Simulation summary

Crystal  System  Theory  Remark  ΔE_seg(Lu) relative to the middle of the film, < 0 if favorable [eV per Lu]
slab model of the tetragonal Hf0.5Zr0.5O2 (101) surface (P42/nmc, free-standing, 6 cation layers)  hkl for a, b, c = 3.6, 3.6, 5.2 Å, Hf and Zr on alternating planes, no adsorbates, 2 Lu_Hf and 1 V_O in each 45 Å² surface cell, dopants in the first subsurface cation layer  r²SCAN+rVV10  this method missed its lab check; the doped film is only metastable with the dopants in the middle; includes a rearrangement of a face with the dopants in the middle  -0.511